[r2SCAN+D3(BJ)] trigonal SnPt₂SSe₅ (P3m1, no. 156), +3% isotropic strain within the (0001) plane: volume = 22.5 Å³ per atom
[DFT (PBEsol)] monoclinic TaNb₃As₄ (P2₁/m, no. 11), under 3 GPa pressure: volume = 17.4 Å³ per atom
[r2SCAN+D3(BJ)-ATM+SOC] trigonal Si₃C₂Sn (P3m1, no. 156): volume = 15.1 Å³ per atom
[DFT (PBEsol)] tetragonal AgCu₂PbSe₄ (I4̄2m, no. 121): volume = 24.0 Å³ per atom
[MACE-MPA-0 (machine-learned potential)] ZnCu7 (Fm-3m): volume = 12.3 Å³ per atom
[MACE-MPA-0 (machine-learned potential)] TiCo4Ga3 (Pmmm): volume = 12.2 Å³ per atom
[PET-OMat-S (machine-learned potential)] CrHf2Pd (Fm-3m): volume = 17.2 Å³ per atom
[DFT-LDA] hexagonal MnAl₂Ga (P6₃/mmc, no. 194), up-up-down-down spin configuration (remark: doubtful): volume = 14.0 Å³ per atom